| formula | symmetry | case | theory | cell volume per atom [A^3/atom] |
|---|---|---|---|---|
| tetragonal La3SnN2 | I4/mmm, #139 | under 3 GPa | r2SCAN | 24 |
| tetragonal Rb2GeBr2I2 | I4/mmm, #139 | biaxial ε_∥ = -2%, (001) plane | PET-OMat-S (machine-learned potential) | 40 |
| rhombohedral CdGa4P4S | R3m, #160 | biaxial ε_∥ = +0.75%, (10-10) plane | r2SCAN | 21 |
| monoclinic KP3O8 | C2/m, #12 | - | AM05 | 13 |
| Sr4Te3S | Pm-3m | +1% uniaxial strain along [001] | LDA | 33 |
| rhombohedral CaIn2CdCl6 | R3, #146 | - | r2SCAN | 29 |
| trigonal MoSn4C5 | P3m1, #156 | - | PET-OMat-S (machine-learned potential) | 16 |
| monoclinic YSc2Hf3N6 | C2/m, #12 | biaxial ε_∥ = +3%, (010) plane | PET-OMAD-S (machine-learned potential) | 12 |
| orthorhombic K3BrI2 | Imm2, #44 | - | MS-PBEl | 62 |
| Zr2WSi2 | P4/mbm | +0.8% biaxial strain in the (001) plane | rev-vdW-DF2 | 17 |
| orthorhombic TaNb2SiGe | Pmc21, #26 | - | PET-MAD-S 1.6 (machine-learned potential) | 16 |
| tetragonal Ti4AgAl5 | P4/mmm, #123 | - | PET-OMat-S (machine-learned potential) | 16 |
| TiNi2Al5 | I4/mmm | - | BLYP | 15 |
| Ba2Bi2O5 | P21/c | - | SevenNet-0+D3(BJ) (machine-learned potential) | 19 |
| orthorhombic ordered Zn0.4Cd0.6S0.6Se0.4 | Imm2, #44 | - | HSE06 | 24 |
| trigonal ordered Cr3Sn0.5Si0.5 | P3, #143 | - | PBEsol | 12 |